DFT results

Compound  Theory  Remark  Vibrational thermal conductivity at 600 K in the Allen–Feldman model [W/m·K]
Ge22Se55Te23 glass  r2SCAN+rVV10  a learned potential made the glass; this method failed its lab check; its conductivities tend to be low  0.131